Calculated properties

With HSE06, we obtain for Au2Ni6Pb11Sn (Pm) (remark: doubtful: it includes the strain energy of another functional's geometry) a ΔE_mix vs. R-3m Ni3AuSn6 and R-3m Ni3AuPb6 of 1.388 meV/atom.